* trigonal C3 Hf2 Nb1 in P3̄m1: PET-OMat-S (machine-learned potential) shear modulus (Hill average) 174.2 GPa, Young's modulus (Hill average) 422.9 GPa, elastic constant C11 471.6 GPa, elastic constant C12 124.4 GPa, elastic constant C13 144.5 GPa, elastic constant C33 448.6 GPa
* orthorhombic Br2 Cl2 In2 Se1 in Fmmm: MACE-MPA-0 (machine-learned potential) shear modulus (Hill average) 6.03 GPa, Young's modulus (Hill average) 16.01 GPa, highest zone-centre vibration of the computed cell 236.3 cm⁻¹, energy of mixing from In2SeCl4 and In2SeBr4 in the I4/mmm structure 1.818 meV/atom, Poisson's ratio (Hill average) 0.328, longitudinal speed of sound in a polycrystal 2.515 km/s
* orthorhombic Al2 In1 Y6 Zn3 in Immm: PET-OMat-S (machine-learned potential) shear modulus (Hill average) 34.77 GPa, Young's modulus (Hill average) 87.39 GPa, Poisson's ratio (Hill average) 0.257, longitudinal speed of sound in a polycrystal 4.506 km/s, transverse speed of sound in a polycrystal 2.578 km/s, elastic Debye temperature 296.6 K
* tetragonal Cu1 Ir3 in P4/mmm: SevenNet-0 (machine-learned potential) shear modulus (Hill average) 54.66 GPa, Young's modulus (Hill average) 154.1 GPa, elastic constant C11 447.0 GPa, elastic constant C12 249.0 GPa, elastic constant C13 242.1 GPa, elastic constant C33 287.2 GPa
* rhombohedral H2 Se1 Zr1 in R3m: GGA-PBEsol shear modulus (Hill average) 70.92 GPa, Young's modulus (Hill average) 175.0 GPa, elastic constant C11 234.2 GPa, elastic constant C12 65.73 GPa, elastic constant C13 36.90 GPa, elastic constant C33 239.5 GPa
* tetragonal Ag2 Hg1 Si1 Te4 in I4̄2m: GGA-PBEsol shear modulus (Hill average) 14.82 GPa, Young's modulus (Hill average) 40.34 GPa, elastic constant C11 61.06 GPa, elastic constant C12 41.23 GPa, elastic constant C13 43.14 GPa, elastic constant C33 58.79 GPa
* monoclinic Ga2 In2 S1 Se2 Te1 in Cm: SevenNet-0+D3(BJ) (machine-learned potential) shear modulus (Hill average) 11.24 GPa, Young's modulus (Hill average) 29.34 GPa, highest zone-centre vibration of the computed cell 271.9 cm⁻¹, energy of mixing from In4TeSe2S and Ga4TeSe2S in the Cm structure 9.379 meV/atom, Poisson's ratio (Hill average) 0.306
* AlHfTaO6 in P42nm: MACE-MPA-0+D3(BJ) (machine-learned potential) shear modulus (Hill average) 108.2 GPa, Young's modulus (Hill average) 277.1 GPa, elastic constant C11 270.5 GPa, elastic constant C12 180.8 GPa, elastic constant C13 138.3 GPa, elastic constant C33 458.6 GPa